Calculated properties

Ba2TaN3 (C2/c) by r2SCAN → frequency of the strongest IR mode 679 cm⁻¹, integrated molar absorption coefficient of the strongest IR band 1755 km/mol, infrared intensity sum 7112 km/mol, frequency of the highest polar LO mode 950 cm⁻¹
clinopyroxene CaZnGe<sub>2</sub>O<sub>6</sub> (#15), electrons by HSE06 with spin–orbit coupling → Seebeck coefficient S at T = 300 K and doping concentration 1e+18 cm⁻³ -361 μV/K, Seebeck coefficient S at T = 300 K and doping concentration 1e+19 cm⁻³ -175 μV/K, Seebeck coefficient S at T = 300 K and doping concentration 1e+20 cm⁻³ -51 μV/K
Ca<sub>2</sub>Al<sub>2</sub>SiO<sub>7</sub> (C2AS) (#4) by r2SCAN (remark: signs depend on the cell's orientation) → piezoelectric coefficient d<sub>34</sub> 2.4 pC/N, piezoelectric coefficient d<sub>36</sub> 11.7 pC/N
Bi<sub>2</sub>CuScS<sub>5</sub> (#36) by r2SCAN (remark: without LO-TO splitting) → top zone-centre optical mode 331 cm⁻¹